compound, space group, method, B0 [GPa]
GaFe, P6/mmm, r²SCAN, 118
Nd3Si6N11, P-421m, r²SCAN, 184
LaRhAl2, Cmcm, r²SCAN, 80
Ba2SrO3, Immm, r²SCAN, 80
ReMo11Al8N24, C2, r²SCAN, 283
Ni3MgN, Pm-3m, r²SCAN, 189
CuIr2Rh2, R-3m, r²SCAN, 284
SiAsSe, P21/c, r2SCAN+rVV10, 29
Fe16Co32Si15, Im-3m, r²SCAN, 231
VLiSiS3, P-31m, r2SCAN+rVV10, 59
Zn8Pd24RhY6Ba6, Amm2, r²SCAN, 81
Ir3Co2, C2/m, r²SCAN, 276
Sr7H12Br2, P-6, r²SCAN, 39
Zn7CdRh8Sb8, R-3m, r2SCAN+rVV10, 102
TaW, Cmmm, r²SCAN, 256
Zr4MnN5, I4/m, r²SCAN, 244